Simulation summary

| compound | system | theory | remark | result |
|---|---|---|---|---|
| clean Ge-terminated Si(001)-(2×1) | reaction SiH2Cl2(g) → SiHCl2* + H* (dissociative adsorption) at the two atoms of one dimer (bare Ge and bare Ge), in-plane supercell area 2.36 nm² | RPBE//r2SCAN+rVV10 | r2SCAN+rVV10 missed its lab check on barriers | surface reaction barrier from the adsorbed reactant, E_act 0.65 eV; ΔE‡ measured from the infinitely separated reactants 0.80 eV; reverse reaction barrier 1.58 eV; overall reaction barrier, maximum energy rise from any state to a subsequent state 0.80 eV |
| otherwise clean 2×1 surface of fully strained Si0.75Ge0.25(001) on Si, in-plane strain −1.0% | reaction H* + H* → H2(g) (recombinative desorption) at neighbouring atoms of two dimers in one row (Si-H and Si-H), in-plane supercell area 2.36 nm² | rev-vdW-DF2//r2SCAN+rVV10 | r2SCAN+rVV10 missed its lab check on barriers; one random arrangement of the alloy | E_a 1.75 eV; E_a,rev (from adsorbed products) 0.30 eV |
| Ge(111) with a monolayer of H (one on each outermost Ge atom) | etch step (*Ge)3GeH + HF(g) + H2O(g) → (*Ge)2GeHF + *GeH + H2O(g) (HF breaking the Ge-Ge back bond, with H2O as the proton's relay), A_cell = 1.25 nm² | HSE06-D3(BJ)//r2SCAN+rVV10 | r2SCAN+rVV10 missed its lab check on barriers | E(TS) − E(adsorbed reactants) 2.56 eV; transition-state energy minus the sum of the isolated reactant energies 1.92 eV; E_a,rev (from adsorbed products) 1.47 eV |
| α-AlF3(01-12) + 1 AlF3 | ligand transfer F* + GaCl3 → Cl* + GaFCl2, which hands Cl to the added Al atom (originally bonded to 5 F), 1.92 nm² slab cell | rev-vdW-DF2//r2SCAN+rVV10 | r2SCAN+rVV10 missed its lab check on barriers; a higher saddle may lie on the way; a lower path may exist; the barrier may be largely the molecule's release from another site | forward activation barrier starting from the adsorbed reactant 1.79 eV; relative energy of the transition state, with the separated reactants as zero 0.23 eV; reverse activation barrier relative to the adsorbed products 0.83 eV; overall barrier including desorption (largest rise from any state to a later one) 2.22 eV |
| bare monoclinic ZrO2(-111) | etch step HBr(g) → Br (on 1 Zr) + H (on 1 O) (HBr splitting its H-Br bond, starting over Zr and O), 1.33 nm² cell | r2SCAN+rVV10 | not checked against measurements; no saddle was found | energy barrier from the start of the reaction path 0.00 eV |
| amorphous SiO2 with 4.1 OH per nm² | reaction O-H* + SiMe3(NHSiMe3) → O-SiMe3* + SiMe3(NH2) (first ligand exchange), 1.45 nm² cell | ωB97M-V//r2SCAN+rVV10 with a CCSD(T) cluster correction | r2SCAN+rVV10 missed its lab check on barriers; one patch of a glass that a learned potential made | activation barrier from an intermediate 0.53 eV; ΔE‡ measured from the infinitely separated reactants -0.54 eV; E_a,rev (from adsorbed products) 0.95 eV; overall energy barrier including desorption (largest rise from any state to a later one) 0.69 eV |
| 4H-SiC(000-1) covered by adsorbed hydrogen | reaction SiH3(g) + H* → SiH4(g) (abstraction by a radical) at a surface C atom, A_cell = 0.98 nm² | RPBE//r2SCAN+rVV10 | r2SCAN+rVV10 missed its lab check on barriers | E(TS) − E(adsorbed reactants) 0.60 eV; energy of the activated complex with the isolated reactants taken as zero 0.65 eV; activation barrier for the reverse reaction, starting from the adsorbed products 0.22 eV; overall energy barrier including desorption (largest rise from any state to a subsequent one) 0.65 eV |
| Si(100)-(2×1):H with one H on each dimer atom | etch step (*Si)2(*SiH)SiF + H2O2(g) → (*Si)2SiF(OH) + *SiH(OH) (H2O2 breaking the Si-Si dimer bond), 1.18 nm² slab cell | HSE06-D3(BJ)//r2SCAN+rVV10 with a ωB97M-V cluster correction | r2SCAN+rVV10 missed its lab check on barriers; a higher saddle may lie on the way; a lower path may exist; a structure isn't fully relaxed; other bonds change too | forward barrier measured from an intermediate 1.95 eV |